At the HSE06 level, a (001)-oriented FeZn2 surface [Cmcm, #63] (6.3 Å film) shows a work function φ of 4.52 eV. At the PBEsol level, the (10-10) surface of Ca2CuAl3 [P63/mmc] (4.8 Å film) shows a work function φ of 3.22 eV. According to r²SCAN, the (110) surface of YSc2Ir3 [P4/mmm] (4.6 Å film) (remark: doubtful) has a work function φ of 3.82 eV. At the PBEsol level, a (100) thin film of GeNi5 (about 11 Å thick, with Pd for the outermost Ni) shows a work function φ of 4.75 eV. According to PBEsol, a (101)-oriented Al3Fe2Ir surface [P4/mmm, #123] (11.0 Å film) has a work function φ of 4.14 eV. At the PBEsol level, the (110) surface of HfCrFeAl [F-43m] (8.6 Å film) shows a work function φ of 4.38 eV. According to HSE06, a (001)-oriented Ca4NSn2 surface [I4_1/amd, #141] (14.3 Å film) has a work function φ of 3.95 eV. At the PBEsol level, the (110) surface of Ca5RhPd4 [P4/mmm] (7.4 Å film) shows a work function φ of 3.41 eV. At the r²SCAN level, a (10-11)-oriented Co6Nb2Ta5 surface [R-3m, #166] (12.6 Å film) shows a work function φ of 4.23 eV. At the r²SCAN level, a (110)-oriented AgAuZr4 surface [P4/mmm, #123] (9.2 Å film) shows a work function φ of 3.77 eV. At the r²SCAN level, a (010)-oriented Ge4Hf2Ti3 surface [P2_1/c, #14] (10.3 Å film) shows a work function φ of 3.41 eV. At the r2SCAN+rVV10 level, a (110)-oriented SbScSe surface [P4/nmm, #129] (13.4 Å film) shows a work function φ of 3.94 eV. According to optB88-vdW, the (10-10) surface of Ca3IrIn3Ge2 [P-62m] (19.0 Å film) has a work function φ of 2.81 eV. At the N12 level, the (101) surface of V8Mo [I4/mmm] (11.3 Å film) shows a work function φ of 3.54 eV. At the r2SCAN+rVV10 level, the (110) surface of Ti3Co5Al2 [P4/mmm] (4.1 Å film) (remark: doubtful) shows a work function φ of 4.48 eV. At the HSE12s+SOC level, a (11-20)-oriented AuBaMgZn surface [R3m, #160] (4.7 Å film) shows a work function φ of 2.52 eV.